Calculated properties

Calculations on Al3Zn6Ag in P-3m1 with r2SCAN meta-GGA yield a zz component of the Ag electric-field-gradient tensor in its principal axis system of 2.76 ×10²¹ V/m² and a silver electric field gradient (EFG) asymmetry parameter of 0.00.